We ran r2SCAN with HSE06 band edges on Sb on Zn's site in Zn4SeS3 [P-43m] (an ordered alloy, in the growth that favours it most, with chemical potentials relative to the elements of 0 eV for Sb and -1.23 eV for Zn) (remark: not checked against measurements) and found that its formation energy at the VBM for charge state +2 is -0.02 eV, its formation energy at the VBM for charge state +1 is 0.35 eV, its formation energy at the VBM for charge state 0 is 2.42 eV, its formation energy at the VBM for charge state -1 is 5.13 eV, its formation energy at the VBM for charge state -2 is 8.42 eV and its formation energy at the VBM for charge state -3 is 11.95 eV.